DFT results

Experimentally, Zr (α (hcp), P63/mmc) has a mean surface energy of 1.9 J/m². Within r²SCAN, a (110)-oriented β-Zr surface is found to have a surface energy per unit area of 1.56 J/m^2.

As measured, ZnSe (F-43m) has a surface energy of 0.6 J/m² ((110) face, fracture energy, fracture experiments). Within r²SCAN, the (100) surface of zinc-blende ZnSe (F-43m) is found to have a surface energy per unit area of 0.59 J/m^2.

a (10-1)-oriented monoclinic Rh4SiAs3 surface (Pm, no. 6) was studied in r²SCAN, where its surface energy per unit area equals 1.25 J/m^2.

Within r²SCAN+U, a (001)-oriented scheelite-type EuMoO4 surface is found to have a surface energy per unit area of 0.57 J/m^2.

a (010)-oriented triclinic Ag2HgSiSe3S surface (P1, no. 1) was studied in r²SCAN, where its surface energy per unit area equals 0.24 J/m^2.

Within r²SCAN, a (221)-oriented cubic WAl31 surface (Pm-3m, no. 221) is found to have a surface energy per unit area of 1.09 J/m^2.

The (110) surface of CsAlO2 (Fd-3m) was studied in r²SCAN, where its surface energy per unit area equals 1.05 J/m^2.

a (021)-oriented orthorhombic Y2Ir5B4 surface (Fmmm, no. 69) was studied in GGA-PBEsol, where its surface energy per unit area equals 2.29 J/m^2.

a (103)-oriented orthorhombic Y2Ir2Ga surface (Immm, no. 71) was studied in r²SCAN, where its surface energy per unit area equals 1.47 J/m^2.

Within r²SCAN, the (021) surface of LaPdIn2 (Cmcm) is found to have a surface energy per unit area of 0.88 J/m^2.

Within r²SCAN+rVV10, the (112) surface of Sc2CuGa8 (P4/mmm) is found to have a surface energy per unit area of 1.07 J/m^2.

a (010)-oriented monoclinic Zn16AsSe15 surface (Cm, no. 8) was studied in r²SCAN, where its surface energy per unit area equals 0.38 J/m^2.

Within r²SCAN+U, the (110) surface of Zn16W7MoO32 (C2) is found to have a surface energy per unit area of 0.41 J/m^2.

The (21-30) surface of BaCu2Zn3 (P6/mmm) was studied in r²SCAN+rVV10, where its surface energy per unit area equals 0.97 J/m^2.

Within r²SCAN, the (01-12) surface of Ti3MoGa2 (P-3m1) is found to have a surface energy per unit area of 2.20 J/m^2.

a (100)-oriented cubic Ba6ZrO8 surface (Fm-3m, no. 225) was studied in r²SCAN, where its surface energy per unit area equals 0.46 J/m^2.